According to r²SCAN, an H atom (neighbours Ga at 1.66 Å (which has 3 O), Zn at 1.96 Å (2 O), Zn at 2.04 Å (4 O); nearest O at 2.66 and 2.67 Å) at an O vacancy holding one H (charge 0; as H on metal; the missing O was bonded to 1 Ga and 2 Zn; nearest metals Zn at 1.9 Å, Ga at 1.9 Å, Zn at 2.2 Å, Ga at 2.8 Å and Zn at 2.9 Å) in am-InGaZnO4 (remark: not checked against measurements; a learned potential made the glass; the structure isn't a minimum in HSE06; this form is never the stable one in HSE06) has an isotropic ¹H hyperfine coupling of 55.2 MHz, a principal ¹H hyperfine value (smallest in size) of 49.1 MHz, a principal ¹H hyperfine value (middle in size) of 49.9 MHz and a principal ¹H hyperfine value (largest in size) of 66.4 MHz.
At the r²SCAN level, an H atom (neighbours Zn at 1.72 Å (which has 3 O), Zn at 1.76 Å (4 O); nearest O at 2.41 and 2.44 Å) at interstitial H (charge 0; as H on metal; nearest metals Zn at 1.7 Å, Zn at 1.8 Å, Ga at 3.1 Å, Ga at 3.2 Å and Zn at 3.7 Å) in amorphous In-Ga-Zn oxide (In:Ga:Zn = 1:1:4) (remark: a learned potential made the glass; the structure isn't a minimum in HSE06; this form is never the stable one in HSE06) shows an isotropic ¹H hyperfine coupling of 630 MHz, a principal ¹H hyperfine value (smallest in size) of 628 MHz, a principal ¹H hyperfine value (middle in size) of 629 MHz and a principal ¹H hyperfine value (largest in size) of 633 MHz.
At the HSE06 on r²SCAN geometries level, an H atom (neighbours Zn at 1.83 Å (which has 3 O), In at 1.88 Å (5 O); nearest O at 2.58 and 2.62 Å) at an O vacancy holding one H (charge 0; as H on metal; the missing O was bonded to 2 In and 2 Zn; nearest metals In at 1.9 Å, Zn at 2.0 Å, Zn at 2.2 Å, In at 2.7 Å and Zn at 3.5 Å) in amorphous In-Ga-Zn oxide (In:Ga:Zn = 1:1:2) (remark: not checked against measurements; a learned potential made the glass; this form is never the stable one in HSE06) shows an isotropic ¹H hyperfine coupling of 53.6 MHz, a principal ¹H hyperfine value (smallest in size) of 49.8 MHz, a principal ¹H hyperfine value (middle in size) of 50.9 MHz and a principal ¹H hyperfine value (largest in size) of 60.0 MHz.
At the LAK on r²SCAN geometries level, an H atom (neighbours Ga at 1.53 Å (which has 3 O); nearest O at 2.71 and 2.72 Å) at an O vacancy holding one H (charge 0; as H on metal; the missing O was bonded to 3 Ga; nearest metals Ga at 1.8 Å, Ga at 2.0 Å, Ga at 2.1 Å, Ga at 3.2 Å and Ga at 3.4 Å) in am-Ga2O3 (remark: not checked against measurements; a learned potential made the glass; this form is never the stable one in HSE06) shows an isotropic ¹H hyperfine coupling of 70.1 MHz, a principal ¹H hyperfine value (smallest in size) of 64.6 MHz, a principal ¹H hyperfine value (middle in size) of 65.5 MHz and a principal ¹H hyperfine value (largest in size) of 80.2 MHz.